Computed values

## Ta3Nb5P8 in Amm2, W substituting for Nb (site 3 of 4), 1 in 10
PBEsol results
energy of substitution: 1.04 eV

## AlPd5Y in P4/mmm, Pd-site Ag (AgPd) (12-fold site), on 1 of 20 sublattice sites
r2SCAN results
energy of substitution: 0.51 eV

## Ca3GaO in Pm-3m, In substituting for Ga, 1 in 8
HSE06 results
energy of substitution: -0.22 eV

## Ag3CuAl2 in P3m1, Si substituting for Al (site 2 of 2), 1 in 8
HSE06 results
energy of substitution: 0.79 eV

## Al3B2GaP6 in C2, P-site Ge (GeP) (next to 2 Al and 2 B), on 1 of 18 sublattice sites
r2SCAN results
energy of substitution: 1.79 eV

## GaNiSn in F-43m, Ga-site Ge (GeGa), on 1 of 8 sublattice sites
MACE-MPA-0 (machine-learned potential) results
energy of substitution: 0.34 eV

## C4HfSi2W in P3m1, C-site Ge (GeC) (next to 4 Si), on 1 of 16 sublattice sites
PBEsol results
energy of substitution: 2.22 eV

## Ag2MnS4Sn in I-4, Sn-site Bi (BiSn), on 1 of 4 sublattice sites
r2SCAN+rVV10 results
energy of substitution: 1.48 eV

## Co3Si in P63/mmc, Nb substituting for Co, 1 in 18
r2SCAN results
energy of substitution: 0.01 eV

## AgBa4Mg3 in P4/mmm, Mg-site Au (AuMg) (14-fold site), on 1 of 12 sublattice sites
LDA results
remark: doubtful: it includes the strain energy of another functional's geometry
energy of substitution: -0.94 eV

## Pd9AgBi2 in P4/mmm, Zn substituting for Pd (site 2 of 4), 1 in 18
r2SCAN results
energy of substitution: -0.24 eV

## PdTe2 in P-3m1, Ga substituting for Pd, 1 in 9
PET-OMat-S (machine-learned potential) results
energy of substitution: 0.54 eV

## BiO6Y3 in R-3, Y-site In (InY), on 1 of 12 sublattice sites
HSE06 results
energy of substitution: 5.63 eV

## NiPdY6 in Pmc2_1, Y-site Sc (ScY) (site 2 of 4), on 1 of 24 sublattice sites
HSE06 results
energy of substitution: 0.14 eV

## Pt3B in P6322, O substituting for B, 1 in 6
r2SCAN results
remark: doubtful
energy of substitution: 2.36 eV

## Pb7S4Se3 in P1, I substituting for Se (site 2 of 3), 1 in 6
LDA results
remark: doubtful: it includes the strain energy of another functional's geometry
energy of substitution: 0.57 eV

## kesterite Cu2GeTe4Zn, Cu-site Ir (IrCu) (site 2 of 2), on 1 of 8 sublattice sites
MACE-MPA-0 (machine-learned potential) results
energy of substitution: 1.13 eV

## HfSi2C3 in Imm2, La substituting for Hf, 1 in 9
PBEsol results
energy of substitution: 2.40 eV

## 2H-CSi in P6_3mc, Si-site Zn (ZnSi), on 1 of 18 sublattice sites
HSE06 results
remark: doubtful: it includes the strain energy of another functional's geometry
energy of substitution: 5.38 eV

## kutnohorite C2CaMnO6, Ca-site La (LaCa), on 1 of 4 sublattice sites
mBEEF results
remark: doubtful: it includes the strain energy of another functional's geometry
energy of substitution: 1.70 eV

## As2Se5Sn2 in P-3m1, Se-site Bi (BiSe) (next to 3 As), on 1 of 20 sublattice sites
HSE06 results
remark: doubtful: it includes the strain energy of another functional's geometry
energy of substitution: -0.31 eV

## 211 MAX phase AlCNb2, Al-site Au (AuAl), on 1 of 8 sublattice sites
HSE06 results
remark: doubtful
energy of substitution: 0.84 eV

## AgInTiZn in P4mm, In-site Sn (SnIn), on 1 of 8 sublattice sites
PBEsol results
energy of substitution: 0.01 eV

## Ti2C in I41/amd, P substituting for C, 1 in 8
LDA results
remark: doubtful: it includes the strain energy of another functional's geometry
energy of substitution: 0.76 eV